Formula & Space group & Method & Bulk modulus K [GPa] \\
\hline
LiNaAs2S4 & P1 & DFT (r2SCAN) & 23 \\
V2O3F & Imma & r2SCAN+U & 152 \\